First-principles data

DFT (LDA) gives a (110) slab of orthorhombic Sc2Cu2Sn [Cmmm] (film 11.8 angstroms in thickness) (remark: doubtful: it includes the strain energy of another functional's geometry) a surface energy of 1.64 J/m2.
DFT-r2SCAN predicts that a (10-10) slab of hexagonal MnNi5 [P-62m] (film 3.7 angstroms in thickness) has a surface energy of 2.43 J/m2.
vdW-DF3-opt1 gives a (100) slab of tetragonal YTaGe [P4/nmm] (film 4.0 angstroms in thickness) (remark: doubtful: it includes the strain energy of another functional's geometry) a surface energy of 1.92 J/m2.
DFT-r2SCAN predicts that a (010) slab of orthorhombic Pb3S2Se [Immm] (film 12.0 angstroms in thickness) has a surface energy of 0.17 J/m2.
N12 predicts that a (100) slab of monoclinic Ag2Sn3Se8 [C2/m] (film 12.5 angstroms in thickness) (remark: doubtful: it includes the strain energy of another functional's geometry) has a surface energy of -0.10 J/m2.
DFT (LDA) gives the (11-20) surface of CsHSe [R3m] (11.2 Å film) a surface energy of 0.21 J/m2.
DFT-PBEsol gives the (11-20) surface of BaSrSeTe [R3m] (4.6 Å film) a surface energy of 0.51 J/m2.
PET-MAD-S 1.6+D3(BJ) (machine-learned potential) predicts that a (010) slab of monoclinic Cs2NH5 [Cm] (film 8.8 angstroms in thickness) has a surface energy of 0.17 J/m2.
DFT-PBEsol gives the (100) surface of Ga5PAs2Sb2 [I-4m2] (8.2 Å film) a surface energy of 0.61 J/m2.
DFT-PBEsol predicts that a (110) slab of tetragonal RuIr4Co3 [P4/mmm] (film 7.5 angstroms in thickness) has a surface energy of 3.26 J/m2.
MS1 gives a (010) slab of orthorhombic Pt2B [Fddd] (film 10.7 angstroms in thickness) (remark: doubtful: it includes the strain energy of another functional's geometry) a surface energy of 1.64 J/m2.
DFT-HSE06 predicts that the (100) surface of YBiSe [P4/nmm] (8.4 Å film) (remark: doubtful: it includes the strain energy of another functional's geometry) has a surface energy of 0.38 J/m2.